Computed values

[DFT (PBEsol)] CsScCdCl6 (P312): atomic volume = 33 Å³/atom
[r2SCAN meta-GGA] tetragonal Zn2BaSi2 (I4/mmm), neutral vacant barium site, 25-atom cell: N(E) within ~0.4 eV of E_F = 0.250 states/eV per atom
[DFT-LDA] Sc2Te, (100) slab, about 8 Å thick, with Hf for the outermost Sc: N(E) within ~0.2 eV of E_F = 1.433 states/eV per atom
[DFT (PBEsol)] monoclinic Sr2O5I (C2), (001) slab, 5.6 Å film: calculated band gap E_g = 0.0 eV
[DFT (PBEsol)] PdNiGe (P4/nmm), Au substituting for Pd, 25% Au: N(E) within ~0.4 eV of E_F = 0.392 states/eV per atom
[r2SCAN meta-GGA] orthorhombic VNbO5 (Pnma), bromine-for-oxygen substitution (site 3 of 4), 1 in 20: lattice parameter a = 12.13 Å, b-axis length = 5.554 Å, c lattice constant = 7.039 Å, mean separation between the doped site and its nearest neighbour (NN) = 2.318 Å, ΔV/V (per-atom volumes) = 2.605 %
[HSE06 hybrid DFT] orthorhombic Ga2PtCa (Cmcm), (001) slab, 6.9 Å film: N(E) within ~0.2 eV of E_F = 0.326 states/eV per atom
[DFT (PBEsol)] orthorhombic Rh2USi2 (Fmmm), neutral vacant uranium site, 30-atom cell, from the pure elements: ΔE_f = 3.1 eV
[mBEEF] tetragonal Cs2AsBr5 (I4mm), neutral vacant bromine site (site 2 of 2), 32-atom cell: total spin magnetic moment of the cell = 0.995 μ_B, maximum atom-resolved spin moment = 0.428 μ_B
[PBEsol+DMFT] trigonal FeRbS2O8 (P-3), neutral iron on the sulfur site, 36-atom cell (remark: not the ground state): maximum PM-phase persistent d-shell moment = 4.671 μ_B, maximum equal-time d-shell moment = 4.704 μ_B
[DFT-LDA] hexagonal Pd2Co3 (P6_3/mmc): N(E) within ~0.4 eV of E_F = 1.090 states/eV per atom, spin polarisation in the vicinity of the Fermi level = -61.84 %, maximum atom-resolved spin moment = 1.876 μ_B
[r²SCAN+rVV10] monoclinic Pt4PdMn (C2/m) (remark: not the ground state): atomic volume = 15 Å³/atom
[r2SCAN meta-GGA] triclinic ZnHgCd3S5 (P1), neutral zinc on the cadmium site (site 1 of 3), 30-atom cell: calculated largest spacing between adjacent energy levels near the Fermi level = 1.196 eV, calculated E_LUMO − E_HOMO = 1.196 eV
[DFT (PBEsol)] rhombohedral AgMgCl3 (R-3), neutral vacant chlorine site, 40-atom cell, from the pure elements: ΔE_f = 3.3 eV
[r2SCAN meta-GGA] hexagonal V2Nb (P6_3/mmc), (10-10) slab, 4.4 Å film: calculated band gap E_g = 0.0 eV
[DFT (PBEsol)] pyrochlore-type In2Si2O7: electron effective mass = 0.27 m_0
[r²SCAN-L] tetragonal FeSi2 (P4/mmm), germanium-for-silicon substitution, 1 in 16: N(E) within ~0.4 eV of E_F = 0.427 states/eV per atom
[r2SCAN meta-GGA] Hf6HgBiPb (P-6) (remark: doubtful): E_mix (ref. Hf6HgBi2 and Hf6HgPb2, both P-62m) = -1.374 meV atom⁻¹
[DFT-LDA] tetragonal ordered Sn0.25Si0.75 (P-4m2): calculated E_LUMO − E_HOMO = 0.071 eV
[SG4] trigonal Bi4As2S3 (P-3m1), tellurium-for-arsenic substitution, 1 in 8 (remark: doubtful: it includes the strain energy of another functional's geometry): substitutional energy = 0.1 eV
[PET-OMat-S (machine-learned potential)] tetragonal ordered PbSe0.5Te0.5 (P4/nmm), (100) slab, 8.9 Å film: surface energy σ = 0.2 J/m2
[DFT (PBEsol)] tetragonal Ca4Sr4Ba (I4/mmm), potassium-for-strontium substitution, 1 in 12: N(E) within ~0.4 eV of E_F = 1.358 states/eV per atom
[rVV10] monoclinic HfSn2F8 (C2/m), freestanding sheet, 2 layers: cleavage energy E_cl = 0.3 J/m2
[r2SCAN meta-GGA] triclinic Al3Ga5P5As3 (P1), zinc-for-aluminum substitution (next to 1 As, 1 Ga and 2 P), 1 in 6: lattice parameter a = 3.883 Å, b-axis length = 6.794 Å, c lattice constant = 13.27 Å, average nearest-neighbor distance at the 4-coordinate dopant site = 2.392 Å, ΔV/V (per-atom volumes) = -0.448 %
[DFT-LDA] monoclinic WNbS4 (Cm): N(E) within ~0.4 eV of E_F = 0.367 states/eV per atom
[DFT (PBEsol)] hexagonal PbS (P6_3/mmc), (11-20) slab, 8.1 Å film: E_vac − E_VBM = 4.5 eV [expt.: PbS (Fm-3m): ionisation energy = 5 eV (photoemission threshold)]
[rVV10] triclinic AuSb2S2 (P-1), nickel-for-gold substitution, 1 in 6: N(E) within ~0.4 eV of E_F = 0.244 states/eV per atom
[DFT-LDA] WC-type VN (P-6m2): calculated band gap E_g = 0.0 eV [expt.: VN (NaCl type, Fm-3m): band gap = 0 eV (a metal, no gap)]
[HSE06 hybrid DFT] tetragonal RuCoSrGe2 (I-4m2), (100) slab, 8.2 Å film: calculated direct band gap = 0.459 eV
[MS0] Ti2Cr2GaS8 (Imm2): N(E) within ~0.4 eV of E_F = 0.086 states/eV per atom, spin polarisation in the vicinity of the Fermi level = 81.04 %, maximum atom-resolved spin moment = 2.850 μ_B
[MS-B86bl] cubic Sn3SrBa4O12 (Im-3m), neutral barium self-interstitial, 40-atom cell, from the pure elements (remark: doubtful: it includes the strain energy of another functional's geometry): ΔE_f = 0.6 eV
[DFT (PBEsol)] tetragonal CrMo4 (I4/m): incompressibility = 277 GPa